Simulation summary

TiO2-terminated tetragonal SrTiO3 (001), bare before modification, with 7.4 O/nm² substituted by 2 Cl each, 1.21 nm² surface cell | r²SCAN+rVV10 (remark: a rebuilt layer, which a real surface needn't reach) | mean Bader charge before the modification, lifted surface Sr bonded to 5 Cl of the added atoms 1.62 e | mean net Bader charge after modification, lifted surface Sr atoms bonded to 5 added Cl atoms 1.66 e | average length of the intact Sr–O back bonds before surface modification (lifted surface Sr bonded to 5 added Cl) 2.691 Å | average length of the remaining back bonds to O on the modified surface, for lifted surface Sr binding 5 added Cl 2.597 Å
Si(100)-(2×1) passivated with one H per dimer atom (two per dimer) at an adsorbed HF coverage of 5.1 per nm², 1.18 nm² surface cell | r²SCAN+rVV10 (remark: a rebuilt layer, which a real surface needn't reach) | mean Bader charge before the modification, lifted surface Si bonded to 3 F of the added atoms 0.68 e | mean net Bader charge after modification, lifted surface Si atoms bonded to 3 added F atoms 2.12 e | ⟨d_Si–Si⟩ of intact back bonds prior to surface modification (lifted surface Si bearing 3 added F) 2.408 Å | mean Si–Si back-bond length after modification (intact bonds, lifted surface Si bound to 3 added F) 2.326 Å
4H-SiC(000-1) surface with every top C atom bearing one H, once 6.1 O/nm² have been adsorbed, 0.98 nm² surface cell | r²SCAN+rVV10 (remark: a rebuilt layer, which a real surface needn't reach; on the hexagonally stacked one of this polytype's two terraces; this coverage is unstable against its neighbours, or a lower structure was missed) | ⟨q_Bader⟩ before modification, surface Si sites taking up 1 added O 2.91 e | mean QTAIM (Bader) atomic charge of surface Si in the modified surface, 1 added O attached 2.99 e | average initial length of the Si–C back bonds left unbroken by the modification, for surface Si atoms that bond to 1 added O 1.879 Å | final mean length of surviving Si–C back bonds at surface Si coordinated by 1 added O 1.863 Å
HF-adsorbed β-Si3N4(0001) (rearranged, initially clean, 6.0 molecules/nm²), 1.50 nm² surface cell | r²SCAN+rVV10 (remark: a rebuilt layer, which a real surface needn't reach) | ⟨q_Bader⟩ before modification, surface N sites taking up 1 added H -2.34 e | mean QTAIM (Bader) atomic charge of surface N in the modified surface, 1 added H attached -2.01 e | average initial length of the N–Si back bonds left unbroken by the modification, for surface N atoms that bond to 1 added H 1.745 Å | final mean length of surviving N–Si back bonds at surface N coordinated by 1 added H 1.703 Å
bixbyite-type Y2O3(111) with 6.2 HBr per nm² adsorbed on the clean surface, 1.94 nm² surface cell | r²SCAN+rVV10 (remark: a rebuilt layer, which a real surface needn't reach) | ⟨q_Bader⟩ before modification, surface O sites taking up 1 added H -1.45 e | mean QTAIM (Bader) atomic charge of surface O in the modified surface, 1 added H attached -1.38 e | average initial length of the O–Y back bonds left unbroken by the modification, for surface O atoms that bond to 1 added H 2.199 Å | final mean length of surviving O–Y back bonds at surface O coordinated by 1 added H 2.353 Å
initially bare monoclinic WO3(001), after replacing 0.9 O per nm² by 2 Cl each, 1.08 nm² cell | r²SCAN+rVV10 | ⟨q_Bader⟩ before modification, surface W sites taking up 1 added Cl 3.12 e | mean QTAIM (Bader) atomic charge of surface W in the modified surface, 1 added Cl attached 3.10 e | average initial length of the W–O back bonds left unbroken by the modification, for surface W atoms that bond to 1 added Cl 1.929 Å | final mean length of surviving W–O back bonds at surface W coordinated by 1 added Cl 1.907 Å
GaN(10-10) with Ga–F and N–H capping, one per top atom, after 3.0 N per nm² have each given way to 3 F, 0.99 nm² surface cell | r²SCAN+rVV10 (remark: a rebuilt layer, which a real surface needn't reach) | mean Bader charge before the modification, lifted surface Ga bonded to 3 F of the added atoms 1.69 e | mean net Bader charge after modification, lifted surface Ga atoms bonded to 3 added F atoms 2.18 e
initially bare α-Al2O3(1-102), after replacing 4.1 O per nm² by S, 1.22 nm² cell | r²SCAN+rVV10 | ⟨q_Bader⟩ before modification, surface Al sites taking up 1 added S 2.58 e | mean QTAIM (Bader) atomic charge of surface Al in the modified surface, 1 added S attached 2.53 e | average initial length of the Al–O back bonds left unbroken by the modification, for surface Al atoms that bond to 1 added S 1.887 Å | final mean length of surviving Al–O back bonds at surface Al coordinated by 1 added S 1.899 Å